Simulation summary

the exchange reaction SiH(CH₃)₃(g) + SiH₂Cl₂(g) → SiHCl(CH₃)₂(g) + SiH₂ClCH₃(g) was studied in PW6B95-D3(BJ)//ωB97X-D3(BJ) (remark: not checked against measurements), where its 298 K reaction enthalpy equals -20.5 kJ mol⁻¹. Within PBE0-D3(BJ), the gas-phase reaction ZnCl(OiPr) → ZnCl(OH) + propene (remark: not checked against measurements) is found to have a ΔH_298K for the reaction of 66.6 kJ mol⁻¹ and an entropy of reaction at 298 K and 1 bar of 172 J/(mol K). Within ωB97M-V//ωB97X-D3(BJ), the gas-phase reaction MoOF4 + SiH(OSiH3)3 → Mo(Si(OSiH3)3)(OH)F4 (second reactant: a molecular model of a hydride; surface modeled: silica) (remark: not checked against measurements; a species has a lower, rearranged form) is found to have a 298 K reaction enthalpy of 77.8 kJ mol⁻¹, a Gibbs free energy of reaction at 100 °C and 1 bar of 143.1 kJ mol⁻¹, a Gibbs free energy of reaction at 200 °C and 1 bar of 160.3 kJ mol⁻¹, a Gibbs free energy of reaction at 300 °C and 1 bar of 177.2 kJ mol⁻¹ and a Gibbs free energy of reaction at 400 °C and 1 bar of 193.8 kJ mol⁻¹. the gas-phase protolysis MoO2Cl2 + HN(CH3)2 → MoO2(N(CH3)2)Cl + HCl was studied in PW6B95-D3(BJ)//ωB97X-D3(BJ) (remark: the same calculation in ωB97M-V missed its lab check on transition metals' reaction enthalpies), where its 298 K reaction enthalpy equals 10.4 kJ mol⁻¹.